## tin(II) bromide (C2/m), +0.75% uniaxial strain along [100]
DFT (LDA) results
remark: without LO-TO splitting
highest zone-center phonon: 160 cm⁻¹